Calculated properties

formula; system; theory; remark; activation energy from the adsorbed state [eV]; ETS relative to the separated reactants [eV]
methylated amorphous SiO2 with 2.8 Si-CH3/nm² and 1.4 OH/nm² (model of SiOCH); reaction OH* + MeSO3H → O3SMe* + H2O (MeSO3H = methanesulfonic acid), in-plane cell area 1.45 nm²; HSE06-D3(BJ)//r2SCAN+rVV10; "r2SCAN+rVV10 missed its lab check on barriers; a higher saddle may lie on the way; a lower path may exist; one patch of a glass that a learned potential made; the saddle covers only part of the step; the slab may have a lower form"; 1.03; -0.03
Si(100)-(2×1), with one H on each dimer atom; "reaction BuSH → SBu* + H* (by S-H scission, opening one of the surface's Si-Si bonds; BuSH = butanethiol), 1.18 nm² cell"; ωB97M-V//r2SCAN+rVV10; r2SCAN+rVV10 missed its lab check on barriers; 1.54; 1.06